[r2SCAN+rVV10] K5NaBr6 (space group C2/m): E_above_hull = 11 meV per atom, cohesion energy = 3.16 eV per atom, crystal density = 2.89 g/cm³